## C (space group Fd-3m), Ni on C's site, in its lowest form at each charge
HSE06 results
relaxation volume (charge -1, Fermi level at the valence band top): 8.8 Å³
relaxation volume (charge -1, Fermi level at the conduction band bottom): 8.0 Å³
slope of the formation energy with tensile biaxial strain in the (001) plane (charge -1, Fermi level at the valence band top): -457 meV/%
slope of the formation energy with tensile strain under uniaxial stress along [110] (charge -1, Fermi level at the valence band top): -226 meV/%

## diamond-cubic germanium (space group Fd-3m), interstitial Pt, in the lowest form on its migration path
PBEsol results
remark: the same calculation in r2SCAN missed its lab check
relaxation volume (charge 0): 17.5 Å³

## Al3Sc (space group Pm-3m), C trapped at a vacancy of Al, C next to 3 Al and 2 Sc
r2SCAN results
remark: rough, from a coarse k-mesh
relaxation volume: 7.1 Å³

## fluorite-type CoSi2 (space group Fm-3m), Sb on Co's site
RPBE results
remark: not checked against measurements
relaxation volume: 22.0 Å³
slope of the formation energy with tensile biaxial strain in the (001) plane: -176 meV/%
slope of the formation energy with tensile strain under uniaxial stress along [100]: -54 meV/%

## monoclinic zirconium(IV) oxide (space group P21/c), Te on the O site, in its lowest form at each charge
DD-r2SCAN results
remark: not checked against measurements
relaxation volume (charge -1, Fermi level at the valence band top): 14.5 Å³
relaxation volume (charge -1, Fermi level at the conduction band bottom): 14.2 Å³

## alpha-Al2O3 (space group R-3c), interstitial H, in its lowest form at each charge
DD-r2SCAN results
remark: not checked against measurements
relaxation volume (charge +1, Fermi level at the valence band top): 3.0 Å³
relaxation volume (charge +1, Fermi level at the conduction band bottom): 11.0 Å³
slope of the formation energy with tensile biaxial strain in the (001) plane (charge +1, Fermi level at the valence band top): 24 meV/%
slope of the formation energy with tensile strain under uniaxial stress along [100] (charge +1, Fermi level at the valence band top, minimum over orientations): -22 meV/%
slope of the formation energy with tensile strain under uniaxial stress along [100] (charge +1, Fermi level at the valence band top, maximum over orientations): 31 meV/%

## cubic zinc monosulfide, pair made of the Zn vacancy and interstitial H, in its lowest form at each charge
HSE06 results
remark: not checked against measurements
relaxation volume (charge -1, Fermi level at the valence band top): -3.8 Å³
relaxation volume (charge -1, Fermi level at the conduction band bottom): -13.9 Å³
slope of the formation energy with tensile biaxial strain in the (001) plane (charge -1, Fermi level at the valence band top): 15 meV/%
slope of the formation energy with tensile strain under uniaxial stress along [110] (charge -1, Fermi level at the valence band top, minimum over orientations): 0 meV/%
slope of the formation energy with tensile strain under uniaxial stress along [110] (charge -1, Fermi level at the valence band top, maximum over orientations): 15 meV/%

## indium gallium zinc oxide (space group P2/m), Re on the Ga site, with its cations ordered, in its lowest form at each charge
r2SCAN results
remark: not checked against measurements
relaxation volume (charge +2, Fermi level at the valence band top): 11.4 Å³
relaxation volume (charge +2, Fermi level at the conduction band bottom): 17.8 Å³